Simulation summary

Task: estimate the LAK on r2SCAN geometries result for an In atom (bonded to 6 O; 3.48 Å from the defect) at an O vacancy (charge +2; the missing O was bonded to 4 In; nearest metals In at 2.4 Å, In at 2.4 Å, In at 2.5 Å, In at 2.7 Å and Zn at 3.0 Å) in amorphous In-Zn-O with In:Zn = 1:2 (remark: such values missed their lab check, which had only other elements; a learned potential made the glass; the structure isn't a minimum in HSE06).
Answer: QCC C_Q for In-115 238 MHz

Q: What does PBEsol ΔSCF on r2SCAN+rVV10 geometries give for a C atom (in C8H11O2Si; bonded to H and 2 C; one of 5 alike) of the adsorbed product of the step Si-H* + SiPh(OMe)3 → Si-SiPh(OMe)2* + MeOH on Si(100)-(2×1), with one H on each dimer atom (coverage 0.85 per nm²) (remark: its lab check passed, but had no case like this; the product may have lower forms; less sure, as electrons probably drifted into a level that the hole pulls down)?
A: The C 1s XPS binding energy referred to the vacuum level of the surface before adsorption and calibrated to a single measured peak is 289.31 eV.

Q: What does rev-vdW-DF2 give for splitting of CH₂NH* into CH₂* + NH* on the mixed cobalt/silicon-terminated CoSi(100) surface (remark: not checked against measurements)?
A: The ΔrE for separately adsorbed species is 0.30 eV.

Q: What does ωB97X-D3(BJ) give for gaseous HfH2Cl⁻ (singlet, anion of: chlorodihydridohafnium)?
A: The ω_harm (mode 1 of 6, numbered by increasing wavenumber) is 158 cm-1, the ω_harm (mode 2 of 6, numbered by increasing wavenumber) is 176 cm-1, the ω_harm (mode 3 of 6, numbered by increasing wavenumber) is 304 cm-1, the ω_harm (mode 4 of 6, numbered by increasing wavenumber) is 392 cm-1, the ω_harm (mode 5 of 6, numbered by increasing wavenumber) is 1199 cm-1 and the ω_harm (mode 6 of 6, numbered by increasing wavenumber) is 1455 cm-1.

Q: What does LAK + Landauer transport give for Ag on the Si site at the (110) twin boundary in MnP-type NiSi (2.94 solute atoms/nm²) (remark: the same calculation in r2SCAN missed its lab check on pure metals' clean boundaries; may not be converged)?
A: The added area-specific resistance vs. the undoped boundary is 0.73 fΩ m², the resistance-area product is 1.91 fΩ m², the mean electron reflectance is 53.4 % and the Landauer conductance per unit area is 0.2792 ×10¹⁵ S/m².

Q: What does transition-state theory on optB88-vdW//r2SCAN+rVV10 give for MoO2Cl2 adsorbed on a full inhibitor layer of (diethylamino)trimethylsilane (bound by SiMe3(NEt2) → C4H10N* + SiC3H9*; 1.3 per nm²) on pristine Mo(110) (lateral cell area 1.54 nm², under 10 Pa of gas) (remark: not checked against measurements; with estimated vibrations)?
A: The log10 of the equilibrium fractional coverage by the intact molecule at 400 °C, ignoring reactions is -5.7.

Task: estimate the ωB97M-V//ωB97X-D3(BJ) result for the gas-phase dissociation Mo(iPrCp)2H⁺ (rearranged) → Mo(iPrCp)2 + H⁺ (remark: not checked against measurements; a ground state's spin is unsure).
Answer: dissociation energy D_0 10.27 eV

Task: estimate the r²SCAN result for a Zn atom (bonded to 5 O at 1.96 to 2.10 Å) in amorphous In-Ga-Zn-O (In:Ga:Zn = 4:2:3) (defect-free, melt-quenched sample 4) (remark: such values missed their lab check; a learned potential made the glass).
Answer: ⁶⁷Zn NQCC (C_Q) 19.3 MHz and ηQ 0.58

Task: estimate the r2SCAN+rVV10 result for the reaction O-H* + Ru(EtCp)2 → O-Ru(EtCp)* + EtCpH (Ru(EtCp)2 = bis(ethylcyclopentadienyl)ruthenium) on TiN(111) + 1 ML O (next-layer N sites) + 1/3 ML H (on O) (A = 0.93 nm² per cell) (remark: crowded by its periodic images; the saddle covers only part of the step).
Answer: QTAIM charge of the reacting O atom at the transition state -1.26 e, QTAIM charge of the reacting H atom at the transition state 0.07 e and QTAIM charge of the reacting Ru atom at the transition state 0.75 e

Task: estimate the HSE06+D3(BJ) result for a Mo vacancy near the interface of h-BN on monolayer MoS2 (3.1 Å into the 2D MoS₂ monolayer from interface 2, 6 S nearest neighbours) (remark: one site in one model; shallow levels aren't counted; the carrier is trapped on other atoms nearby; a broken-symmetry spin state).
Answer: equilibrium charge state at EF = E_VBM of monolayer MoS₂ 1 e and charge state with the lowest formation energy for EF at the CBM of ML MoS₂ -2 e

Q: What does binary-encounter-Bethe (BEB) theory on Hartree-Fock orbitals with an ωB97M-V threshold give for gaseous ZrMe4 (name: tetramethylzirconium) (remark: not checked against measurements; Hartree-Fock's electronic state may differ from DFT's)?
A: The total electron ionization cross section at 70 eV is 17.7 Å², the total electron ionization cross section at 100 eV is 17.0 Å², the total electron ionization cross section at 200 eV is 13.2 Å², the total electron ionization cross section at 500 eV is 7.61 Å² and the total electron ionization cross section at 1000 eV is 4.59 Å².

Task: estimate the r2SCAN+rVV10//rev-vdW-DF2 result for H loss from Ta(NH₃)I* to give Ta(NH₂)I* and H* on the N-terminated (101̄1) facet of epsilon-TaN (remark: the same calculation in rev-vdW-DF2 missed its lab check; the barrier may be too low, as DFT didn't follow the whole path).
Answer: Ea from the adsorbed reactant 0.62 eV